- Si27C18O45H54 model of organosilicate glass (SiCOH) with a methyl-to-silicon ratio of 2:3, reaction Si-CH3 + CH3OH → Si-OCH3 + CH4 of one molecule with one Si-CH3 bond, attack on Si bonded to 3 O and 1 C, cleaving one typical 1.83 Å bond to C that carries 3 H and 1 Si, at 108°, 111° and 113° to that bond: r²SCAN+rVV10 (remark: the glass is a bond-switching model) zero-point correction to the energy of the molecule beside the bond before it reacts (relative to the free gas and the empty glass) 0.08 eV, zero-point correction to the transition-state energy (relative to the free gas and the empty glass) -0.07 eV, zero-point correction to the reaction energy (from the free gas and the empty glass, with the by-product removed to the gas) -0.02 eV